Calculated properties

- CaMg₅La₂ (I4/mmm), (100) slab, 9.9 Å film: DFT-r2SCAN ⟨dNN⟩ 3.214 Å, film thickness t from the outermost nuclear positions 8.612 Å, closest atom–atom distance 3.066 Å
- Pu₂Rh₂In (P4/mbm), (100) slab, 3.7 Å film: DFT-PBEsol ⟨dNN⟩ 2.625 Å, film thickness t from the outermost nuclear positions 2.670 Å, closest atom–atom distance 2.577 Å
- AcGaF₆ (R3̄m), (112̄0) slab, 7.1 Å film: DFT-HSE06 ⟨dNN⟩ 1.982 Å, film thickness t from the outermost nuclear positions 6.141 Å, closest atom–atom distance 1.856 Å
- RhCo3Pt2 (P-3m1), (10-10) surface, 4.6 Å film: DFT-r2SCAN ⟨dNN⟩ 2.461 Å, film thickness t from the outermost nuclear positions 3.457 Å, closest atom–atom distance 2.380 Å
- SrSiO₃ (Pna2₁), (010) slab, 16.9 Å film: DFT-HSE06 ⟨dNN⟩ 1.766 Å, film thickness t from the outermost nuclear positions 15.01 Å, closest atom–atom distance 1.577 Å
- MgY₂ (P4/mmm), (110) slab, 10.3 Å film: DFT-r2SCAN ⟨dNN⟩ 3.271 Å, film thickness t from the outermost nuclear positions 7.974 Å, closest atom–atom distance 3.225 Å
- TiPd₂, (001) slab, about 9 Å thick, with Pt for the outermost Pd: DFT-PBEsol ⟨dNN⟩ 2.648 Å, vertical distance between the top and bottom atoms 6.921 Å, nearest-neighbour distance from a substitution site to the rest of the slab 2.634 Å
- MgSc₅Pt₄ (P4/mmm), (110) slab, 9.4 Å film: DFT-r2SCAN ⟨dNN⟩ 2.740 Å, film thickness t from the outermost nuclear positions 7.382 Å, closest atom–atom distance 2.631 Å
- VPt2S3Se3 (Cm), sheet, 2 layers: r2SCAN+D3(BJ) ⟨dNN⟩ 2.388 Å, vertical distance between the top and bottom atoms 8.781 Å, mean layer spacing 5.659 Å
- CuHg2BS4 (I-4), (100) surface, 10.9 Å film: DFT-r2SCAN ⟨dNN⟩ 2.098 Å, film thickness t from the outermost nuclear positions 11.36 Å, closest atom–atom distance 1.839 Å
- Y2Ge3 (Immm), (001) surface, 4.2 Å film: DFT-r2SCAN ⟨dNN⟩ 2.810 Å, film thickness t from the outermost nuclear positions 3.237 Å, closest atom–atom distance 2.716 Å
- RhIn₂, (101̄0) slab, about 13 Å thick, with Ga for the outermost In: DFT-PBEsol ⟨dNN⟩ 2.625 Å, vertical distance between the top and bottom atoms 10.65 Å, nearest-neighbour distance from a substitution site to the rest of the slab 2.458 Å
- SnTiNb₂S₈ (Cm), freestanding sheet, 2 layers: r2SCAN+D3(BJ) ⟨dNN⟩ 2.459 Å, vertical distance between the top and bottom atoms 8.887 Å, mean layer spacing 5.813 Å
- LaCu2P2, (10-11) film, about 12 Å thick (on the ordered crystal's own axes), with Gd for the outermost La: DFT-PBEsol ⟨dNN⟩ 2.409 Å, vertical distance between the top and bottom atoms 8.924 Å, nearest-neighbour distance from a substitution site to the rest of the slab 2.800 Å
- FeIr2Pt (I-4m2), (100) surface, 3.8 Å film: DFT-PBEsol ⟨dNN⟩ 2.517 Å, film thickness t from the outermost nuclear positions 2.480 Å, closest atom–atom distance 2.476 Å
- NiBiO₄ (I4₁md), (110) slab, 4.7 Å film: DFT-r2SCAN ⟨dNN⟩ 1.894 Å, film thickness t from the outermost nuclear positions 4.202 Å, closest atom–atom distance 1.818 Å
- FeB (Cmcm), (100) surface, 7.1 Å film: DFT-PBEsol ⟨dNN⟩ 1.934 Å, film thickness t from the outermost nuclear positions 5.579 Å, closest atom–atom distance 1.759 Å
- CaLaCuGa (F4̄3m), (110) slab, 10.2 Å film: DFT-r2SCAN ⟨dNN⟩ 2.956 Å, film thickness t from the outermost nuclear positions 8.162 Å, closest atom–atom distance 2.894 Å
- Fe₂Pt₂Ni₅, (100) slab, about 12 Å thick (on the ordered crystal's own axes), with Co for the outermost Ni: DFT-PBEsol ⟨dNN⟩ 2.431 Å, vertical distance between the top and bottom atoms 10.42 Å, nearest-neighbour distance from a substitution site to the rest of the slab 2.320 Å
- BaAg₂Ge₂, (100) slab, about 9 Å thick, with Cd for the outermost Ag: DFT-PBEsol ⟨dNN⟩ 2.741 Å, vertical distance between the top and bottom atoms 7.199 Å, nearest-neighbour distance from a substitution site to the rest of the slab 2.608 Å
- ZrS₃ (P2₁/m), freestanding sheet, 1 layer: HSE06+D3 ⟨dNN⟩ 2.322 Å, vertical distance between the top and bottom atoms 5.884 Å, a 3.620 Å, cell length b 5.131 Å
- PdPS (Pbcn), freestanding sheet, 2 layers: HSE06+D3 ⟨dNN⟩ 2.160 Å, vertical distance between the top and bottom atoms 10.97 Å, mean layer spacing 6.851 Å
- SrRhGa (P4/nmm), (101) surface, 11.2 Å film: DFT-r2SCAN ⟨dNN⟩ 2.647 Å, film thickness t from the outermost nuclear positions 10.62 Å, closest atom–atom distance 2.409 Å
- GdOs₂Si₂ (I4/mmm), (100) slab, 8.3 Å film: DFT-PBEsol ⟨dNN⟩ 2.508 Å, film thickness t from the outermost nuclear positions 6.327 Å, closest atom–atom distance 2.344 Å
- Hf₂CuZn₆ (P3̄m1), (101̄0) slab, 9.2 Å film: DFT-r2SCAN ⟨dNN⟩ 2.497 Å, film thickness t from the outermost nuclear positions 7.905 Å, closest atom–atom distance 2.366 Å
- InGaBi₂ (C2/m), (110) slab, 12.8 Å film: DFT-PBEsol ⟨dNN⟩ 2.849 Å, film thickness t from the outermost nuclear positions 10.86 Å, closest atom–atom distance 2.776 Å
- ZrIn2, (001) film, about 14 Å thick, with Sn for the outermost In: DFT-PBEsol ⟨dNN⟩ 3.019 Å, vertical distance between the top and bottom atoms 11.90 Å, nearest-neighbour distance from a substitution site to the rest of the slab 3.128 Å
- TiFeCuAl (F4̄3m), (110) slab, 16.6 Å film: DFT-PBEsol ⟨dNN⟩ 2.489 Å, film thickness t from the outermost nuclear positions 14.53 Å, closest atom–atom distance 2.341 Å
- Ba₂Cd (I4/mmm), (110) slab, 17.8 Å film: DFT-r2SCAN ⟨dNN⟩ 3.543 Å, film thickness t from the outermost nuclear positions 15.14 Å, closest atom–atom distance 3.501 Å
- HfZrN₂ (Pmmn), (010) slab, 4.5 Å film: DFT-r2SCAN ⟨dNN⟩ 2.186 Å, film thickness t from the outermost nuclear positions 2.562 Å, closest atom–atom distance 2.122 Å
- Ti₂RuSi₂ (P4/mbm), (100) slab, 9.2 Å film: DFT-r2SCAN ⟨dNN⟩ 2.465 Å, film thickness t from the outermost nuclear positions 8.115 Å, closest atom–atom distance 2.374 Å
- KAgSe (P4/nmm), (100) surface, 8.9 Å film: DFT-HSE06 ⟨dNN⟩ 2.859 Å, film thickness t from the outermost nuclear positions 6.951 Å, closest atom–atom distance 2.613 Å